Calculated properties

Task: estimate the HISS result for CrW2CN2 in I4/mmm.
Answer: calculated E_g 0.00 eV

Q: What does HSE06 give for Li2Ti7Nb6O30 in P3 (-3% uniaxial deformation along [1-100])?
A: The V/N is 11.6 Å³ per atom.

Q: What does LDA give for Li2PtH6 in Fm-3m ([110] axis strained by +2%, remaining dimensions unchanged)?
A: The calculated E_g is 2.38 eV.

Q: What does rev-vdW-DF2 give for O in I4/mmm (pressure: 4 GPa)?
A: The V/N is 9.7 Å³ per atom.

Task: estimate the MACE-MPA-0 (machine-learned potential) result for Co8InGeAl6 in Fmmm.
Answer: V/N 12.1 Å³ per atom

Task: estimate the PBEsol result for Sr2Al2O5 in Immm.
Answer: heat of formation -2.74 eV/atom

Task: estimate the PBEsol+D3(BJ) result for U2Cu4Sb5 in I4/mmm.
Answer: heat of formation -0.09 eV/atom

Q: What does HSE06 give for SiSn in P3m1 ((0001) in-plane biaxial strain of -1.5%)?
A: The calculated E_g is 1.00 eV.

Task: estimate the r2SCAN result for ZrRh4Au4 in I4/mmm.
Answer: heat of formation -0.21 eV/atom

Q: What does r2SCAN give for Mn4Pd8MgGaBi2 in C2/m?
A: The bulk modulus is 113 GPa.

Q: What does LDA give for Co4PdFe in Pmm2?
A: The magnetization M is 1.55 μB/atom.

Task: estimate the PET-MAD-S 1.6 (machine-learned potential) result for AuCu4 in I4/mmm.
Answer: V/N 12.8 Å³ per atom

Task: estimate the r2SCAN result for AgAlSnSe4 in I-4.
Answer: V/N 27.4 Å³ per atom

Task: estimate the HSE06@PBE result for a two-dimensional (2D) nanosheet of InGa2TeSe2 (remark: doubtful).
Answer: E_vac − E_CBM 3.74 eV

Q: What does rVV10 give for C10H4N2S2 in P-1 (+1% equibiaxial strain in (010), other strain components zero)?
A: The calculated E_g is 1.65 eV.

Q: What does MACE-MPA-0 (machine-learned potential) give for Mo2Hf2C3 in R3m?
A: The elastic stiffness c44 is 51.88 GPa, the ν (Hill average) is 0.345, the polycrystalline longitudinal sound velocity is 5.720 km s⁻¹, the S-wave velocity of the polycrystalline material is 2.784 km s⁻¹ and the θ_D from the mean sound velocity is 401.1 K.